We ran MS2 on Co [Fm-3m] and found that its total magnetic moment per atom is 1.74 Bohr magnetons per atom. Experimentally, Co (Fm-3m) has a saturation moment per atom of 1.7 μB (fcc, bulk phase value).

We ran DFT (LDA) on the (111) surface of vacancy-ordered double perovskite Rb2TeCl6 [Fm-3m] (12.2 Å film) and found that its electron affinity is 3.83 eV.

When V_Si⁰ in Ge2SiN4 [No. 122] (relative to the pure elements, supercell of 28 atoms) is calculated with PET-OMat-S+D3(BJ) (machine-learned potential), the E_f is 10.46 eV.

When ordered Sn0.25Ge0.375Si0.375 [No. 6] is calculated with DFT-PBE, the mean density of states in a window of roughly ±0.4 eV centred on EF is 0.099 states/eV per atom.

We ran DFT-PBE on the SnIn3Au2(11-20) surface [No. 160] (4.6 Å thin film) (remark: doubtful) and found that its mean density of states in a window of roughly ±0.2 eV centred on EF is 0.561 states/eV per atom.

We ran DFT-PBE on V_Al⁰ in AlScYN3 [No. 156] (24-atom simulation cell) and found that its mean outward NN displacement Δr around the defect is 0.144 Å and its max. displacement of host atoms is 0.162 Å.

When the (100) surface of In2GaAs3 [Imm2] (8.5 Å film) is calculated with DFT (LDA), the electron affinity is 4.37 eV.

When BiLaOSe2 [No. 129] is calculated with HSE06@PBE, the calculated VBM–CBM gap is 0.92 eV.

We ran PET-OMat-S+D3(BJ) (machine-learned potential) on Cd3Br4Cl2 [No. 2] and found that its lowest optical phonon frequency at Γ (imaginary shown as negative) is 40.17 cm^-1.

When the NiSiAs(110) surface [No. 216] (9.9 Å thin film) is calculated with DFT (LDA), the specific surface energy is 0.85 J/m^2.

We ran DFT-PBE on Ga substituting for Cd in CdAl2Te4 [I41/amd] (1 in 4) (remark: doubtful) and found that its total spin magnetic moment of the cell is 0.385 μ_B and its largest local magnetic moment (spin contribution) is 0.067 μ_B.

When the (010) surface of InAl2P3 [Imm2] (17.8 Å film) is calculated with hybrid DFT (HSE06), the E_vac − E_VBM is 5.97 eV.

We ran PW91 on Au_Ag in InAg [No. 187] (substituted fraction x = 1/18) (remark: doubtful: it includes the strain energy of another functional's geometry) and found that its substitutional energy is -0.21 eV.

We ran PET-OMat-S+D3(BJ) (machine-learned potential) on the 2H-germanium(10-10) surface (10.4 Å film with H-terminated surfaces) and found that its γ (relative to bulk and molecular H2) is 0.395 J/m^2.

We ran DFT-PBE on the LaGeSi(100) surface [No. 119] (6.4 Å thin film) and found that its work function is 3.49 eV.

We ran PBE0@PBE on calcite calcium carbonate and found that its calculated VBM–CBM gap is 7.93 eV.

When N_i⁰ in Cu5Zr [No. 216] (24-atom simulation cell) is calculated with DFT-PBEsol, the mean density of states in a window of roughly ±0.4 eV centred on EF is 0.411 states/eV per atom.

We ran DFT (r2SCAN) on the (010) surface of CdSb [Pbca] (8.3 Å film) and found that its E_vac − E_VBM is 4.67 eV.

We ran DFT-PBE on a (001)-oriented film of NiSi (nickel monosilicide) (slab thickness of about 8 Å) and found that its mean density of states in a window of roughly ±0.2 eV centred on EF is 0.433 states/eV per atom.

We ran DFT (r2SCAN) on V_Si⁰ (10-fold site) in Ta2HfSi6 [No. 21] (36-atom simulation cell) and found that its mean density of states in a window of roughly ±0.4 eV centred on EF is 0.292 states/eV per atom.

We ran DFT-PBEsol on In2CO [No. 187] and found that its mean density of states in a window of roughly ±0.4 eV centred on EF is 0.099 states/eV per atom.

We ran DFT-PBEsol on the ordered Cd0.5Mg0.5S0.5Te0.5(11-20) surface [No. 156] (4.3 Å thin film) and found that its E_vac − E_VBM is 6.11 eV.

When the Al3PAs2(100) surface [No. 119] (3.9 Å thin film) is calculated with DFT (r2SCAN) (remark: doubtful: it includes the strain energy of another functional's geometry), the specific surface energy is 0.74 J/m^2.

When the SnInAg(010) surface [No. 8] (8.5 Å thin film) is calculated with DFT-PBEsol (remark: doubtful), the mean density of states in a window of roughly ±0.2 eV centred on EF is 0.282 states/eV per atom.